Simulation summary

gaseous [ZnF2]2, name: zinc difluoride dimer by PBE0-D3(BJ)//ωB97X-D3(BJ) (remark: not checked against measurements) -> IE_ad (rearranged cation structure) 12.48 eV, vertical electron affinity (VEA) 1.03 eV, adiabatic electron affinity EA_ad (anion undergoes rearrangement) 1.92 eV, VDE of the rearranged anion 3.67 eV
gaseous C6H7N2 (SMILES [NH]c1ccc(N)cc1) by ωB97M-V//ωB97X-D3(BJ) (remark: not checked against measurements) -> adiabatic ionization potential 6.62 eV
gaseous SeMe(CF3), name: methyl(trifluoromethyl)selenium by CCSD(T)//ωB97X-D3(BJ) (remark: not checked against measurements) -> adiabatic ionization potential 9.30 eV, EA (adiabatic, anion made up of loosely associated fragments) 0.25 eV, VDE (anion optimizes to a loose complex of fragments) 3.23 eV
gaseous CH2Br2, name: dibromomethane by ωB97M-V//ωB97X-D3(BJ) (remark: not checked against measurements) -> IE_ad (rearranged cation structure) 10.07 eV, EA (adiabatic, anion made up of loosely associated fragments) 0.86 eV
gaseous C3H8, name: propane by ωB97M-V//ωB97X-D3(BJ) -> adiabatic ionization potential 10.68 eV
gaseous GeBr2, name: dibromogermylene by B2GP-PLYP-D3(BJ)//ωB97X-D3(BJ) (remark: not checked against measurements) -> adiabatic ionization potential 9.58 eV, vertical electron affinity (VEA) 1.33 eV, adiabatic electron affinity (AEA) 1.60 eV, vertical detachment energy of the anion 1.76 eV
gaseous OF, name: oxygen monofluoride by r²SCAN-D4//ωB97X-D3(BJ) -> adiabatic ionization potential 12.52 eV
gaseous [MgF2]2, name: magnesium difluoride dimer by ωB97M-V//ωB97X-D3(BJ) (remark: not checked against measurements) -> adiabatic ionization potential 11.94 eV, vertical electron affinity (VEA) 0.46 eV, adiabatic electron affinity EA_ad (anion undergoes rearrangement) 1.25 eV, VDE of the rearranged anion 2.22 eV
gaseous SiH, name: silylidyne radical by B2GP-PLYP-D3(BJ)//ωB97X-D3(BJ) -> adiabatic ionization potential 7.87 eV, adiabatic electron affinity (AEA) 1.14 eV
gaseous Ti(GeH3)Cl2, name: dichloro(germyl)titanium by ωB97M-V//ωB97X-D3(BJ) (remark: not checked against measurements; a ground state's spin is unsure) -> IE_ad (rearranged cation structure) 7.94 eV
gaseous GaF2I, name: difluoroiodogallium by B2GP-PLYP-D3(BJ)//ωB97X-D3(BJ) (remark: not checked against measurements) -> adiabatic ionization potential 10.31 eV, adiabatic electron affinity (AEA) 1.88 eV
gaseous NiI, name: nickel monoiodide by ωB97M-V//ωB97X-D3(BJ) (remark: not checked against measurements; the double hybrid and the other functionals disagree; includes a large, rough spin-orbit shift; a ground state's spin is unsure) -> adiabatic ionization potential 8.59 eV
gaseous RuF6, name: ruthenium hexafluoride by PBE0-D3(BJ)//ωB97X-D3(BJ) (remark: not checked against measurements; a ground state's spin is unsure; the ion may have a lower form) -> adiabatic ionization potential 13.71 eV
gaseous SFCl, name: chlorofluorosulfur by PBE0-D3(BJ)//ωB97X-D3(BJ) -> adiabatic ionization potential 9.54 eV
gaseous GeMe2(OAc), name: (acetato)dimethylgermanium by ωB97M-V//ωB97X-D3(BJ) (remark: not checked against measurements) -> adiabatic ionization potential 5.63 eV
gaseous V(O)H3, name: trihydridooxovanadium by ωB97M-V//ωB97X-D3(BJ) (remark: not checked against measurements; unsure, as CCSD(T) disagrees; spin-contaminated; lacks the spin-orbit correction) -> IE_ad (rearranged cation structure) 7.06 eV